Calculated properties

Q: What does r2SCAN+rVV10 give for the reaction Hf(MeCp)2Me(OMe) → Hf(MeCp)2(OMe)* + Me* (Hf(MeCp)2Me(OMe) = methoxo(methyl)bis(methylcyclopentadienyl)hafnium) on amorphous Al2O3 with 7.2 OH per nm² (2.22 nm² cell) (remark: this method missed its lab check on barriers; one patch of a glass that a learned potential made; the slab has a lower form)?
A: The saddle-point energy relative to the isolated reactants is -0.35 eV.

Task: estimate the TASK on r2SCAN geometries result for heavily antimony-doped germanium (Fd-3m, 3.12% of sites substituted, 1.4×10²¹ cm⁻³) (periodic array of neutral dopants, at the undoped r2SCAN lattice, no spin-orbit coupling, conduction band edge taken at L) (remark: not checked against measurements; the sampled k-points may miss some valleys).
Answer: electron Fermi energy referenced to the conduction band edge 0.533 eV

Task: estimate the r2SCAN-D4//ωB97X-D3(BJ) result for the gas-phase dissociative ionization e⁻ + GeH3Ph → GeH2Ph⁺ + H + 2 e⁻ (remark: not checked against measurements).
Answer: reaction threshold energy from thermochemistry at 0 K 10.24 eV

Task: estimate the ωB97X-D3(BJ) result for the gas-phase ligand-exchange reaction AlF₃ + SiCl₄ → AlClF₂ + SiCl₃F.
Answer: d(Al-F) for the reacting bond of reactant 1 1.64 Å, Al–F Mayer bond order in the first reactant (reacting bond) 1.15, Hirshfeld stockholder charge of the first reactant's aluminum atom 0.86 e, R_Si–Cl (reacting bond in reactant 2) 2.02 Å, MBO of the reacting Si–Cl bond in reactant 2 1.25 and Hirshfeld (stockholder) charge of silicon in the second reactant 0.34 e

Q: What does r2SCAN+rVV10 give for AlN:Hf,C (layered hexagonal, planarity enforced, Hf = 8.33% of cations, C = 8.33% of anions) (stress-free, one quasi-random Al44Hf4C4N44 cell)?
A: The ECN(C) is 4.8 and the mean bond distance of C to its bonded neighbours is 2.003 Å.

Q: What does ωB97X-D3(BJ) give for the transition state of the gas-phase reaction MoCp2 + SiH3OH → MoH(OSiH3)Cp2 (singlet path; second reactant: a molecular model of a lone silanol, in its smallest model; surface modeled: silica)?
A: The interatomic distance R(H-O) of the cleaving bond is 1.23 Å, the Mayer bond index of the breaking H···O bond is 0.41, the incipient Mo–H bond distance is 1.79 Å, the Mayer's bond order for the nascent molybdenum-hydrogen bond is 0.45, the incipient Mo–O bond distance is 2.22 Å and the Mayer's bond order for the nascent molybdenum-oxygen bond is 0.28.

Q: What does r2SCAN+rVV10 give for SiMe2(NMe2)2 adsorbed on bare Mo(110) (coverage 0.89 per nm², intact) (remark: at best metastable, as a reacted form is lower in r2SCAN+rVV10)?
A: The d_min(N_ads-Mo_surf) is 2.39 Å, the largest change in Si-N bond length on adsorption is 0.078 Å, the largest change in C-N bond length on adsorption is 0.044 Å and the largest change in Si-C bond length on adsorption is -0.013 Å.

Task: estimate the LC-ωPBE + transition-state theory with a kT/h prefactor result for a Ga dangling bond with two Sb and one O back-bond near the Al₂O₃/Ga-terminated GaSb(001) interface (0.2 Å into the GaSb from interface 1, the upper cation-terminated (001) face of GaSb against Al2O3, total charge 0, reaction: Ga• + H2 → Ga-H + H) (remark: one path at one site in one model; the released atom ends up bonded, not free; not checked against measurements).
Answer: log₁₀ of the forward reaction rate (s⁻¹) including zero-point energy at 125 °C -7.6 and log₁₀ of the forward reaction rate (s⁻¹) including zero-point energy at 400 °C 1.0

Q: What does r2SCAN+rVV10 give for the reaction Si-H + NH3 → Si-NH2 + H2 of one molecule with one Si-H bond in hydrogenated amorphous silicon nitride (SiN:H) with 20% H (modelled as Si44N62H26) (at one 1.48 Å bond picked for a low transition state, with the attacked Si bonded to H at 1.48, N at 1.78, N at 1.81 and N at 1.82 Å, and the leaving H to 1 Si, in the product) (remark: the glass is a bond-switching model)?
A: The net charge on the attacked Si by Bader partitioning is 3.07 e and the Bader effective charge of the N atom originating from the molecule is -1.61 e.

Q: What does ωB97X-D3(BJ) give for gaseous ZnCl(StBu)⁺ (doublet, cation of: (tert-butanethiolato)chlorozinc)?
A: The ZPE correction is 3.391 eV.

Q: What does transition-state theory on optB88-vdW//r2SCAN+rVV10 (no better than guessing on published processes) give for the initial uptake of trichloro(cyclopentadienyl)hafnium after the inhibitor bis(dimethylamino)dimethylsilane (100 Pa; a full layer wherever it stays) on bare W(110) vs. a-SiO₂ (4.1 OH/nm²) (precursor at 10 Pa) (remark: r2SCAN+rVV10 missed its lab check on sticking probabilities; first steps on ideal surfaces, not a film's selectivity; one patch of a glass that a learned potential made; the limits are for a further step that takes 1 s or no time; the slab has a lower form; this approach missed its lab check on selectivity; uptake on SiO2 may be too high; uptake on W(110) may be too high)?
A: The lower limit of log_10[R_uptake(W(110))/R_uptake(SiO₂)] at 150 °C is -7.9 and the log10(uptake rate on W(110) / uptake rate on SiO₂) at 150 °C, upper limit is -6.7.

Task: estimate the PBE0-D3(BJ)//ωB97X-D3(BJ) result for the gas-phase electron-impact dissociative ionization e + CF₃CF=CHF → H⁺ + CF₃CFCF + 2e (parent molecule: (Z)-1,2,3,3,3-pentafluoropropene).
Answer: reaction threshold energy from thermochemistry at 0 K 18.43 eV

Task: estimate the scalar-relativistic MP2 result for the Zn–Sr pair (neutral atoms, isolated) (lowest electronic state found, relative to the separate atoms) (remark: not checked against measurements; less sure, as one determinant describes the pair poorly).
Answer: interaction energy at a separation of 1.3 Å 38.65 eV, interaction energy at a separation of 1.4 Å 27.09 eV, interaction energy at a separation of 1.5 Å 19.52 eV and interaction energy at a separation of 1.6 Å 14.45 eV

Task: estimate the rev-vdW-DF2 result for SiCl on CO-precovered Rh(111) (7.9 CO/nm²) (1.01 nm² cell).
Answer: d_min(Si–Rh), adsorbate Si to surface Rh 2.28 Å and Si–Cl bond length in the adsorbate 2.01 Å

Task: estimate the LAK on r2SCAN geometries result for an O atom (bonded to 3 Ga at 1.83 to 1.95 Å) (the higher in coupling of 2 such) in non-crystalline Ga₂O₃ (defect-free, quenched sample 1) (remark: such values missed their lab check; a learned potential made the glass).
Answer: nuclear quadrupole coupling constant C_Q of ¹⁷O 4.10 MHz

Q: What does r2SCAN+rVV10 give for hexafluoroacetylacetone (enol) adsorbed on chlorinated rutile TiO2(110), with 2.6 terminal Cl and 2.6 bridging Cl per nm² (coverage 0.87 per nm², intact)?
A: The d_min(F_ads-Ti_surf) is 2.39 Å, the d_min(O_ads-Ti_surf) is 2.17 Å, the shortest donor-H-to-acceptor distance in O-H···Cl hydrogen bonds from the adsorbate is 2.06 Å, the largest change in C-F bond length on adsorption is 0.042 Å, the largest C-C bond length change, adsorbed minus free molecule is -0.023 Å and the largest change in C-O bond length on adsorption is -0.021 Å.

Q: What does transition-state theory on rev-vdW-DF2//r2SCAN+rVV10 give for the reaction Ru(tmm)(CO)3 → Ru(tmm)(CO)2* + CO* (Ru(tmm)(CO)3 = tricarbonyl(trimethylenemethane)ruthenium) at a full inhibitor layer of butylamine (bound by BuNH2 → C4H10N* + ½ H2; 6.1 per nm²) on bare Cu(111) (1.48 nm² cell, gas at 10 Pa) (remark: not checked against measurements; a surface atom is drawn up, over an unknown barrier; from a constrained structure, not a true saddle; with estimated vibrations)?
A: The log k (base 10, k in s⁻¹) for the surface reaction from the adsorbed state at 250 °C is -33.6.

Task: estimate the r2SCAN+rVV10 result for vacancy-compensated Tm-doped Pca2₁ Hf₀.₅Zr₀.₅O₂, Tm on 18.8% of cation sites and vacancies on 4.69% of O sites (stress-free, one quasi-random Hf13Zr13Tm6O61 cell) (remark: the polar phase is strongly distorted).
Answer: average Born effective charge of Tm 3.90 e, average Born effective charge of Hf 5.13 e, average Born effective charge of Zr 5.23 e and average Born effective charge of O -2.59 e

Q: What does scalar-relativistic r2SCAN give for an isolated pair of neutral Mo and In atoms (lowest electronic state found, the interaction energy over the bare nuclei's repulsion) (remark: not checked against measurements)?
A: The screening function χ at an internuclear separation of 0.8 Å is 0.0158, the screening function χ at an internuclear separation of 0.9 Å is 0.0109, the screening function χ at an internuclear separation of 1 Å is 0.00770, the screening function χ at an internuclear separation of 1.1 Å is 0.00558, the screening function χ at an internuclear separation of 1.2 Å is 0.00409 and the screening function χ at an internuclear separation of 1.3 Å is 0.00300.

Task: estimate the CCSD(T)//ωB97X-D3(BJ) result for the gas-phase ion-pair formation e⁻ + ScCl2I → ScCl2⁺ + I⁻ + e⁻ (remark: not checked against measurements).
Answer: reaction threshold energy from thermochemistry at 0 K 7.91 eV

Q: What does HSE06 on r2SCAN geometries give for a Zn atom (neighbours O at 1.88, 1.96, 1.97 and 2.02 Å; nearest metal Zn at 2.98 Å; 2.59 Å from the defect) at interstitial H (charge +1; as a hydroxyl; nearest metals Zn at 2.4 Å, In at 2.5 Å, Zn at 2.6 Å, In at 2.7 Å and Ga at 3.0 Å) in amorphous indium gallium zinc oxide with an atomic ratio of In:Ga:Zn = 4:2:3 (remark: such values missed their lab check; a learned potential made the glass)?
A: The ⁶⁷Zn quadrupolar coupling constant C_Q is -17.3 MHz and the EFG asymmetry parameter η is 0.43.

Task: estimate the LDA on r2SCAN+rVV10 geometries result for substitutional yttrium at the Hf site in the 180° polarization domain wall lying on (010) in Pca2_1 HfO₂ (with the tetragonal pattern kept and the polar layers in register, charge -1, defect at (0, 0, 0) of the non-polar parent's cell, one defect per 53 Å² of wall, wall moving with oxygen staying in its cation tetrahedron) (remark: not checked against measurements).
Answer: energy barrier for moving the defect-free domain wall over the same wall area 0.191 eV

Q: What does PBEsol on HSE06 geometries give for Cu on Si's site in alpha-quartz SiO2 (P3221) (charge -2, spin 1/2, about C2 symmetry, nucleus: Si with 4 O at 1.55 to 1.65 Å, 3.12 Å from the atom with the most spin, mean of 2 alike) (remark: the isotropic part lacks core polarization)?
A: The isotropic hyperfine constant a(²⁹Si) is 2.83 MHz and the ²⁹Si anisotropic hyperfine parameter b (with A∥ = a + 2b) is 0.73 MHz.

Task: estimate the DFT (PBEsol) result for an arsenic atom occupying a magnesium lattice site in rocksalt MgO (charge +3).
Answer: direction-independent on-site spring constant k of arsenic 33.9 eV/Å²